First-principles data

[r²SCAN] WMoSiGe3 in Cm, +0.5% uniaxial strain along [100] (remark: without LO-TO splitting): highest optical phonon frequency at Γ = 348 1/cm
[GGA-PBEsol] InLa2Zn3Al4 in P-4m2: ΔHf = -0.42 eV per atom
[r²SCAN] WNi2Au in P4/mmm, on the lattice of WNi2Cu: mean NN distance = 2.521 Å, avg. NN distance at the Au site (12 neighbors) = 2.596 Å
[r²SCAN] trigonal K₄SeSO₆ in #156, -3% biaxial strain in (0001), no Poisson relaxation: minimum optical phonon frequency ω_min at the Γ point (imaginary modes negative) = -66.60 1/cm, relative permittivity εr (electronic contribution, averaged over directions) = 2.528, isotropically averaged refractive index n(λ → ∞) = 1.590, refractive index difference ne − no = -0.043
[GGA-PBEsol] B7N6Sb in R3m (remark: doubtful: the cell is unstable against strain in DFT): elastic constant C11 = 681.7 GPa, elastic constant C12 = 144.8 GPa, elastic constant C13 = 12.44 GPa, elastic constant C33 = 239.3 GPa, elastic constant C44 = -430.6 GPa
[r²SCAN] monoclinic Au₂Al₂Se₃Te in #5, 4 GPa: theoretical lowest direct bandgap = 1.886 eV
[r²SCAN] orthorhombic Hf₄Nb₄AlIn in #65 (remark: without LO-TO splitting): highest optical phonon frequency at Γ = 261 1/cm
[HISS] orthorhombic TaCuAl in #74: electronic density of states near the Fermi level (within about 0.2 eV) = 0.379 states/eV per atom
[PET-OMAD-S (machine-learned potential)] monoclinic Cd₄S₃Te in #8, [100] axis strained uniaxially by -0.5%: minimum optical phonon frequency ω_min at the Γ point (imaginary modes negative) = 27.72 1/cm
[r²SCAN] rhombohedral ZnSnSe₃ in #148: electron band mass = 0.11 m0
[mTASK] monoclinic Al₃BNP₃ in #8: theoretical band gap Eg = 1.30 eV
[PET-OMAD-S (machine-learned potential)] hexagonal CaAuAs in #187: cell volume per atom = 22.1 Å^3/atom
[HSEsol] hexagonal Zr₄AsO₂S in #187: theoretical band gap Eg = 0.00 eV
[r²SCAN] monoclinic Y₂Ag₂Se₃S in #8, 2 GPa: cell volume per atom = 24.4 Å^3/atom
[GGA-PBEsol] Cd3MgSSe3 in Pm: theoretical band gap Eg = 0.99 eV
[r²SCAN] CaCu2In in Pmma: ΔHf = -0.28 eV per atom